DFT results

## amorphous Ga-Zn oxide (Ga:Zn = 2:1), O atom (bonded to 3 Ga; 3.08 Å from the defect) at an O vacancy holding one H (charge +1; as H on metal; the missing O was bonded to 3 Ga; nearest metals Ga at 1.8 Å, Ga at 2.0 Å, Ga at 2.3 Å, Ga at 3.3 Å and Zn at 3.4 Å)
LAK on r2SCAN geometries results
remark: such values missed their lab check; a learned potential made the glass; the sign means little, as η is near 1
¹⁷O NMR quadrupolar coupling parameter C_Q: 4.35 MHz

## Hf0.5Zr0.5O2 with the monoclinic P21/c structure and 6.25% cationic substitution by Ti, on a (001) polar-phase template at -3% epitaxial strain, in its own energetically favored orientation, one Hf15Zr15Ti2O64 quasirandom configuration
r2SCAN+rVV10 results
effective coordination number around O: 3.3
average bond length of O: 2.096 Å

## amorphous In-Ga-Zn oxide (In:Ga:Zn = 2:3:1), Ga atom (bonded to 5 O; 2.99 Å from the defect) at interstitial H (charge -1; as H on metal; nearest metals Ga at 1.6 Å, In at 2.2 Å, Ga at 3.0 Å, Zn at 3.0 Å and Ga at 3.3 Å)
DFT (r2SCAN) results
remark: such values missed their lab check; a learned potential made the glass; usually not the lowest form at this charge; includes a lasting rearrangement of the glass
⁷¹Ga quadrupole coupling constant (C_Q): 11.3 MHz
EFG asymmetry parameter η: 0.51

## Si(100)-(2×1), with one H on each dimer atom versus amorphous SiO2 with 4.1 OH per nm², initial uptake of Si2Cl6 with no inhibitor, precursor at 10 Pa
transition-state theory on ωB97M-V//r2SCAN+rVV10 (no better than guessing on published processes) results
remark: r2SCAN+rVV10 missed its lab check on sticking probabilities; first steps on ideal surfaces, not a film's selectivity; one patch of a glass that a learned potential made; the limits are for a further step that takes 1 s or no time; the slab has a lower form; this approach missed its lab check on selectivity; uptake on SiO2 may be too low
lower bound on log10 of the uptake rate on hydrogen-terminated silicon relative to SiO2 at 250 °C: -12.4
lower bound on log10 of the uptake rate on hydrogen-terminated silicon relative to SiO2 at 400 °C: -9.4
lower bound on log10 of the uptake rate on hydrogen-terminated silicon relative to SiO2 at 550 °C: -7.5
upper limit on the base-10 logarithm of the ratio of precursor uptake rates on hydrogen-passivated silicon versus SiO2 at 250 °C: -9.0
upper limit on the base-10 logarithm of the ratio of precursor uptake rates on hydrogen-passivated silicon versus SiO2 at 400 °C: -6.8
upper limit on the base-10 logarithm of the ratio of precursor uptake rates on hydrogen-passivated silicon versus SiO2 at 550 °C: -5.3

## bixbyite In2O3 (space group Ia-3), Ni on In's site, in its lowest form at each charge
DFT (r2SCAN) results
remark: not checked against measurements
relaxation volume for q = -1, E_F at the VBM: -5.5 Å³
relaxation volume (charge state -1, electron reservoir at the CBM): -10.9 Å³

## Ru(tmm) adsorbed on Ru(0001) precovered with 11.8 O per nm², 1.02 nm² cell, tmm: trimethylenemethane
rev-vdW-DF2 results
remark: this method missed its lab check on clean surfaces; it binds differently on the clean surface
change in adsorption energy relative to the clean surface (positive = weaker binding): 1.29 eV

## hydroxylated α-cristobalite SiO2(101) with 4.9 single silanols per nm², reaction O-SiH(NMe2)2* + O → O-SiH(NMe2)(NMeCH2)* + OH (hydrogen abstraction by a radical; following O-H* + SiH(NMe2)3 → O-SiH(NMe2)2* + HNMe2; the grafted Si is bonded to one O of the surface), slab model with a 1.63 nm² lateral cell
RPBE//r2SCAN+rVV10 results
remark: not checked against measurements
ΔE_rxn from the separated reactants to the separated products: -0.72 eV
energy of the separated products relative to the separated reactants, at the best site found: -0.77 eV

## In-Ga-Zn oxide (amorphous, 2:1:1 metal atomic ratio), O atom (bonded to 2 In, 1 Ga and 1 Zn at 1.96 to 2.16 Å), sample 2, generated by quenching, no defect introduced
HSE06 on r2SCAN geometries results
remark: such values missed their lab check; a learned potential made the glass
¹⁷O NMR quadrupolar coupling parameter C_Q: -2.50 MHz

## PF3 on Al-terminated RuAl(100)
rev-vdW-DF2 results
remark: this method missed its lab check on binding energies; an adsorbate has partly split; some starts fell apart, so it may be short-lived
adsorption Gibbs free energy ΔG_ads(T, p) at T = 200 °C and p = 10 Pa, harmonic approximation: -0.64 eV
adsorption Gibbs free energy ΔG_ads(T, p) at T = 300 °C and p = 10 Pa, harmonic approximation: -0.40 eV
adsorption Gibbs free energy ΔG_ads(T, p) at T = 400 °C and p = 10 Pa, harmonic approximation: -0.17 eV

## reduced-density amorphous InGaZnO4 (ρ = 5.53 g cm⁻³), In atom (with a share of the trapped electrons; neighbours O at 2.12, 2.13 and 2.13 Å; nearest metal Zn at 2.58 Å; 3.79 Å from the defect) at an O vacancy holding one H (charge -1; as H on metal; the missing O was bonded to 1 Ga and 2 Zn; nearest metals Zn at 1.8 Å, Zn at 2.5 Å, Ga at 2.7 Å, Zn at 3.4 Å and Ga at 3.8 Å)
HSE06 ΔSCF on r2SCAN geometries results
remark: not checked against measurements; a learned potential made the glass; metals trap two of the electrons, and in HSE06 such forms are almost never as stable as charge +1; without the cell's charged background, about 0.2 eV higher per unit of positive charge
ΔBE(In 3d) relative to the In mean in the defect-free film: -0.56 eV

## BO + Cl⁻ channel of DEA to gaseous BOCl
CCSD(T)//ωB97X-D3(BJ) results
remark: not checked against measurements
thermochemical threshold at 0 K: 1.55 eV

## surface formed by adsorbing 3.5 Cl per nm² on clean NiSi(010) (Miller indices in the Pnma cell whose shortest axis is b), periodic surface cell, 1.13 nm² in area
RPBE//r2SCAN+rVV10 results
remark: the starting surface has a lower form
work function: 5.09 eV
change in work function from the unmodified surface: 0.54 eV